Task: estimate the r2SCAN+rVV10 result for the reaction O-H* + Ta(NMe2)5 → O-Ta(NMe2)4* + HNMe2 (first ligand exchange) on hydroxylated m-ZrO₂(001) with 7.5 bridging OH groups per nm² (lateral cell area of 1.07 nm²).
Answer: change in the pre-reaction adsorption energy on including ZPE -0.01 eV and zero-point vibrational energy (ZPVE) correction to the reaction energy between separated reactants and separated products 0.04 eV